Computed values

Calculations on FePtMn2Ni4 in Amm2 with TM yield a DOS near E_F (about ±0.4 eV) of 0.870 states/eV per atom, a degree of spin polarisation around E_F of -23.38 % and a maximum atom-resolved spin moment of 3.413 μ_B. With vdW-DF-cx, we obtain for ZrCuSi in Pnma a DOS near E_F (about ±0.4 eV) of 0.450 states/eV per atom. Calculations on CdHgO2 in Pmma (1 + 1 superlattice) with PBEsol+D3 yield a DOS near E_F (about ±0.4 eV) of 0.176 states/eV per atom. Calculations on TiMoSe2Te2 in P3m1 with LDA yield a DOS near E_F (about ±0.4 eV) of 0.503 states/eV per atom. Calculations on Mn2AlIn in P4/mmm with PBEsol+SOC yield a DOS near E_F (about ±0.4 eV) of 0.613 states/eV per atom, a maximum atom-resolved spin moment of 2.576 μ_B and a max. abs. orbital moment on a single atom of 0.021 μ_B. With r²SCAN, we obtain for Ag8InSbBi2 in P-4m2 (2/2 superlattice) a DOS near E_F (about ±0.4 eV) of 0.307 states/eV per atom. Calculations on Nb3TaTiMo2 in R3m (1/1 superlattice) with PBEsol yield a DOS near E_F (about ±0.4 eV) of 1.089 states/eV per atom and a largest normal-mode wavenumber at the simulation cell's Brillouin-zone center of 248.5 cm-1. Calculations on Ce2IrPtSi2 in Imm2 (1/1 superlattice) with r²SCAN yield a DOS near E_F (about ±0.4 eV) of 2.270 states/eV per atom. Calculations on NiAs-type AlAs in P63/mmc with sX-LDA yield a DOS near E_F (about ±0.4 eV) of 0.186 states/eV per atom. Calculations on Sc2Ti2GaGe in P4/nmm (2/2 superlattice) with AM05 yield a DOS near E_F (about ±0.4 eV) of 1.024 states/eV per atom. With r²SCAN, we obtain for DyCo2BC in I4mm a DOS near E_F (about ±0.4 eV) of 0.583 states/eV per atom, a degree of spin polarisation around E_F of -36.62 % and a maximum atom-resolved spin moment of 4.683 μ_B. Calculations on Hf2Nb2C2SeS in P3m1 (2/2 superlattice) with PBEsol yield a DOS near E_F (about ±0.4 eV) of 0.352 states/eV per atom. Calculations on Zr2TaSb in P4/mmm with WC yield a DOS near E_F (about ±0.4 eV) of 0.688 states/eV per atom. With r²SCAN, we obtain for Cu2TlInSe4 in I-4 (1/1 superlattice) a DOS near E_F (about ±0.4 eV) of 0.147 states/eV per atom. With MS0, we obtain for Hf2ZnN in R-3m a DOS near E_F (about ±0.4 eV) of 0.384 states/eV per atom. Calculations on NbWB4 in R-3m (2 + 2 superlattice) with MGGAC yield a DOS near E_F (about ±0.4 eV) of 0.245 states/eV per atom.